Computed values

[OFR2] WAu2Ni2 (C2/m): near-Fermi-level density of states (DOS, window half-width ≈ 0.2 eV) = 0.413 states/eV per atom
[PBEsol] Ni7Zn3 (C2/m): near-Fermi-level density of states (DOS, window half-width ≈ 0.2 eV) = 0.968 states/eV per atom, spin polarisation near the Fermi level = -33.22 %, maximum spin magnetic moment on a single atom = 0.296 μ_B